Simulation summary

According to r2SCAN, monoclinic Ca3Zn2As4 in C2/m, No. 12 has a formation energy of -1.00 eV per atom. At the r2SCAN-L level, triclinic Zn6SiGe2O12 in P1, No. 1 (remark: doubtful: it includes the strain energy of another functional's geometry) shows a formation energy of -1.82 eV per atom. According to r2SCAN, rhombohedral Mn2Fe4Ni in R-3m, No. 166 has a formation energy of 0.58 eV per atom. At the PET-OMAD-S (machine-learned potential) level, tetragonal TaV2Ge2 in P4/mbm, No. 127 shows a formation energy of -0.33 eV per atom. At the HSE06 level, hexagonal ScCu3Ga2 in P63/mmc, No. 194 (remark: doubtful: it includes the strain energy of another functional's geometry) shows a formation energy of -0.33 eV per atom. At the PBEsol level, cubic MgYNiCu in F-43m, No. 216 shows a formation energy of -0.20 eV per atom. According to r2SCAN+SOC, trigonal Ca2Pd4InSn in P-3m1, No. 164 has a formation energy of -0.73 eV per atom. According to r2SCAN+rVV10+SOC, tetragonal Y3PSb2 in I4/mmm, No. 139 (remark: doubtful: it includes the strain energy of another functional's geometry) has a formation energy of -1.52 eV per atom. According to r2SCAN+rVV10, orthorhombic ordered Rb0.5Li0.5Br in Immm, No. 71 (remark: doubtful: it includes the strain energy of another functional's geometry) has a formation energy of -2.01 eV per atom. According to r2SCAN+rVV10, monoclinic Zr2PtGeSi in C2/m, No. 12 has a formation energy of -1.07 eV per atom. According to HSE06, monoclinic Ba4Sr2Ca3 in C2/m, No. 12 (remark: doubtful: it includes the strain energy of another functional's geometry) has a formation energy of 0.03 eV per atom. According to PBEsol, tetragonal Mg2ZrRh in I4/mmm, No. 139 has a formation energy of -0.34 eV per atom.